Calculations on Na5FeO4 (space group Pbca) with r²SCAN+U yield a formation energy of -1.61 eV atom⁻¹.
With r²SCAN+rVV10, we obtain for Rb3Ti3Te11 (space group P21/c) a formation energy of -0.84 eV atom⁻¹.
With DFT-r2SCAN, we obtain for InPt₂Ca₈ (space group C2/m, no. 12) a formation energy of -0.55 eV atom⁻¹.
With r²SCAN+U, we obtain for Fr₂VOF₄·H₂O (space group C2/c, no. 15) a formation energy of -2.48 eV atom⁻¹.
With DFT-r2SCAN, we obtain for Zn₃Mg₄ (space group P6/mmm, no. 191) a formation energy of -0.07 eV atom⁻¹.
Calculations on Co8Pd (space group I4/mmm) with DFT-r2SCAN yield a formation energy of 0.04 eV atom⁻¹.
With DFT-r2SCAN, we obtain for Sn₃Au₅Ba₂ (space group Ibam, no. 72) a formation energy of -0.61 eV atom⁻¹.
With DFT-r2SCAN, we obtain for Pd₈La₂Sb (space group Amm2, no. 38) a formation energy of -0.72 eV atom⁻¹.
With DFT-r2SCAN, we obtain for Mg2Pd6Au (space group P42/mnm) a formation energy of -0.46 eV atom⁻¹.
Calculations on DyCo5P3 (space group Pnma) with DFT-r2SCAN yield a formation energy of -0.79 eV atom⁻¹.
Calculations on Ca2Cu2Al (space group Immm) with DFT-r2SCAN yield a formation energy of -0.23 eV atom⁻¹.
Calculations on Au₂Pd₆Si (space group Amm2, no. 38) with DFT-r2SCAN yield a formation energy of -0.28 eV atom⁻¹.
With DFT-r2SCAN, we obtain for B2 HgLu a formation energy of -0.52 eV atom⁻¹.
With DFT-r2SCAN, we obtain for Cr₃W (space group Fm3̄m, no. 225) a formation energy of 0.13 eV atom⁻¹.
Calculations on YbCaI₄ (space group P2/m, no. 10) with r²SCAN+rVV10 yield a formation energy of -1.79 eV atom⁻¹.
Calculations on C₆H₁₆Cl₆N₄O₄Re (space group P1̄, no. 2) with r²SCAN+rVV10 yield a formation energy of -0.63 eV atom⁻¹.
Calculations on Co₂SrB₂ (space group I4/mmm, no. 139) with DFT-r2SCAN yield a formation energy of -0.29 eV atom⁻¹.
With r²SCAN+rVV10, we obtain for AgGaGeTe4 (space group I-4) a formation energy of -0.20 eV atom⁻¹.
With r²SCAN+rVV10, we obtain for Y8P3Te3Se (space group R-3m) a formation energy of -1.70 eV atom⁻¹.
Calculations on PaOTe (space group P4/nmm, no. 129) with r²SCAN+rVV10 yield a formation energy of -2.52 eV atom⁻¹.
With r²SCAN+rVV10, we obtain for CdPbCs₂Br₆ (space group Fm3̄m, no. 225) a formation energy of -1.47 eV atom⁻¹.
With DFT-r2SCAN, we obtain for Rh₂MnW (space group P4/mmm, no. 123) a formation energy of -0.18 eV atom⁻¹.
With r²SCAN+rVV10, we obtain for Sr3Y3ScTe8 (space group R-3m) a formation energy of -1.75 eV atom⁻¹.
Calculations on PuRb₂F₆ (space group P3̄m1, no. 164) with DFT-r2SCAN yield a formation energy of -3.53 eV atom⁻¹.
With r²SCAN+rVV10, we obtain for PuLiCs₂Br₆ (space group P3̄m1, no. 164) a formation energy of -1.98 eV atom⁻¹.
With DFT-r2SCAN, we obtain for Ca2Ag2Au3 (space group C2/m) a formation energy of -0.55 eV atom⁻¹.
With r²SCAN+U+rVV10, we obtain for Mn₂Rb₃Br₅Cl₂ (space group I4/mmm, no. 139) a formation energy of -1.72 eV atom⁻¹.
Calculations on VFeAl12 (space group Amm2) with DFT-r2SCAN yield a formation energy of -0.10 eV atom⁻¹.
Calculations on Ge3Ir2Te3 (space group R-3) with DFT-r2SCAN yield a formation energy of -0.40 eV atom⁻¹.
Calculations on Pt₂Pd₅Fe₂ (space group C2/m, no. 12) with DFT-r2SCAN yield a formation energy of -0.17 eV atom⁻¹.
In experiments on PtO2 (phase not stated), the formation enthalpy is -133.3 kJ/mol. With r²SCAN+rVV10, we obtain for PtO2 (space group R-3m) a formation energy of -0.60 eV atom⁻¹.
Experimentally, H3PO4 (P21/c) has a formation enthalpy of -1279 kJ/mol, or -1.657 eV/atom (298.15 K). With r²SCAN+rVV10, we obtain for H3PO4 (space group P21/c) a formation energy of -1.64 eV atom⁻¹.